Computed values

formula	system	functional	remark	quadrupole coupling C_Q of ¹⁷O [MHz]
amorphous In-Zn oxide (In:Zn = 2:1)	O atom (bonded to 1 In and 2 Zn at 1.87 to 2.05 Å), defect-free, quenched sample 6	LAK on r²SCAN geometries	such values missed their lab check; a learned potential made the glass	-4.28